- L12 Fe3Ga (Pm-3m): PBE with spin-orbit coupling λ_100 (PBE) -282 ppm, λ_111 (PBE) 11 ppm, polycrystalline magnetostriction in PBE -106 ppm